At the transition-state theory on HSE06-D3(BJ)//r2SCAN+rVV10 level, the reaction O-H* + Hf(NMe2)4 → O-Hf(NMe2)3* + HNMe2 (Hf(NMe2)4 = tetrakis(dimethylamido)hafnium) at a full inhibitor layer of butanethiol (bound by BuSH → C4H9S* + H*; 0.7 per nm²) on dried amorphous SiO2, with strained, exposed Si and 1.4 free OH per nm² (1.45 nm² cell, gas at 10 Pa) (remark: not checked against measurements; from a constrained structure, not a true saddle; one patch of a glass that a learned potential made; the slab has a lower form; with estimated vibrations) shows a log10 of the net rate per site in s⁻¹ at 150 °C, ignoring competing reactions of 0.0, a log10 of the net rate per site in s⁻¹ at 250 °C, ignoring competing reactions of 1.5 and a log10 of the net rate per site in s⁻¹ at 350 °C, ignoring competing reactions of 0.1.
According to transition-state theory on r2SCAN+rVV10, the reaction [C2H3O2]* + MoCp2H2 → H* + [C2H3O2]MoH(C5H5)2* (MoCp2H2 = bis(cyclopentadienyl)dihydridomolybdenum) at a full inhibitor layer of acetic acid (bound by AcOH + OH* → C2H3O2* + H2O; 5.4 per nm²) on amorphous Al$_2$O$_3$ with 7.2 OH per 100 Å² of surface (1.11 nm² cell, gas at 10 Pa) (remark: not checked against measurements; a higher saddle may lie on the way; an unconfirmed saddle; one patch of a glass that a learned potential made; other bonds change too; the product can fall back, so it assumes a further step that takes 1 s; the reference layer relaxed to a lower form; the slab has a lower form; with estimated vibrations) has a log10 of the net rate per site in s⁻¹ at 150 °C, ignoring competing reactions of -34.6, a log10 of the net rate per site in s⁻¹ at 250 °C, ignoring competing reactions of -28.1 and a log10 of the net rate per site in s⁻¹ at 350 °C, ignoring competing reactions of -24.5.
At the transition-state theory on optB88-vdW//r2SCAN+rVV10 level, the reaction Ti(NMe2)4 → C8H23N4Ti* + H* (by C-H scission; Ti(NMe2)4 = tetrakis(dimethylamido)titanium) at a full inhibitor layer of bis(dimethylamino)dimethylsilane (bound by SiMe2(NMe2)2 → SiC6H17N2* + ½ H2; 1.9 per nm²), less one molecule per cell, on clean (0001) facet of Ru (1.57 nm² cell, gas at 10 Pa) (remark: not checked against measurements; assumes that the H is carried off; with estimated vibrations) shows a log10 of the net rate per site in s⁻¹ at 150 °C, ignoring competing reactions of 1.8, a log10 of the net rate per site in s⁻¹ at 250 °C, ignoring competing reactions of 0.4 and a log10 of the net rate per site in s⁻¹ at 350 °C, ignoring competing reactions of -0.8.
At the transition-state theory on rev-vdW-DF2//r2SCAN+rVV10 level, the reaction WF6 → WF5* + F* (opening one of the surface's Si-N bonds) on amorphous Si$_3$N$_4$ surface with 4.3 NH$_2$ nm⁻² and 4.3 NH nm⁻² (1.16 nm² cell, gas at 10 Pa) (remark: this method missed its lab check on sticking probabilities; a higher saddle may lie on the way; an unconfirmed saddle; its edge-sharing tetrahedra may be unusually reactive; one patch of a glass that a learned potential made; the adsorbed molecule has a nearly broken bond; the product can fall back, so it assumes a further step that takes 1 s; the slab has a lower form; with estimated vibrations) shows a log10 of the net rate per site in s⁻¹ at 150 °C, ignoring competing reactions of 3.3, a log10 of the net rate per site in s⁻¹ at 250 °C, ignoring competing reactions of 0.8, a log10 of the net rate per site in s⁻¹ at 350 °C, ignoring competing reactions of -1.3 and a log10 of the net rate per site in s⁻¹ at 450 °C, ignoring competing reactions of -2.8.